Calculated properties

We ran r²SCAN on a vanadium-for-niobium substitution in tetragonal NbCoAl (I4mm) (1 in 9) and found that its substitution energy E_sub is 0.18 eV.

We ran HSE06 on tetragonal BaPd2P4 (I4/mmm) (remark: doubtful: it includes the strain energy of another functional's geometry) and found that its ΔH_f is -0.80 eV atom⁻¹.

When neutral aluminum on the phosphorus site (Al_{P}) (site 3 of 7) in monoclinic In4Ga2AlP7 (Cm) (42-atom cell) is calculated with HSE06 (remark: doubtful), the net μ_spin per cell is 2 μB.

We ran PET-OMAD-S (machine-learned potential) on the (100) face of tetragonal MgGa2SiN4 (I-42m) (11.4 Å film) and found that its surface energy γ is 3.20 J m⁻².